Within r2SCAN, LiCuGe in Amm2 is found to have a density of 5.70 g/cm³, a cohesive energy of 3.32 eV/atom and a states at Fermi level of 0.213 per eV per atom. CoBa2SbO6 in I4/mmm, #139 was studied in r2SCAN, where its density equals 6.84 g/cm³ and its cohesive energy equals 5.04 eV/atom. As measured, SnMg2S4 (orthorhombic, Pnma) has a density of 3.237 g/cm³ (single crystal, calculated from X-ray cell). SnMg2S4 in I-42m, #121 was studied in r2SCAN, where its density equals 2.74 g/cm³. TlK2H3S3 in R3, #146 was studied in r2SCAN, where its density equals 3.05 g/cm³, its energy above competing phases equals 12 meV/atom and its cohesive energy equals 2.88 eV/atom. GaZnNd2 in P4/mmm, #123 was studied in r2SCAN, where its density equals 7.02 g/cm³, its energy above competing phases equals 39 meV/atom and its states at Fermi level equals 0.93 per eV per atom. Ca4BaSb4 in Cmce, #64 was studied in r²SCAN+rVV10, where its density equals 4.38 g/cm³, its energy above competing phases equals 98 meV/atom and its cohesive energy equals 3.60 eV/atom. When CsReO4 (orthorhombic H0_4, Pnma) is measured, the density is 4.99 g/cm³. α-cesium perrhenate in I4_1/amd, #141 was studied in r2SCAN, where its density equals 4.94 g/cm³, its energy above competing phases equals 10 meV/atom and its cohesive energy equals 5.31 eV/atom. Within r2SCAN, AuBF5 in P4/n, #85 is found to have a density of 5.50 g/cm³, an energy above competing phases of 28 meV/atom and a cohesive energy of 4.12 eV/atom.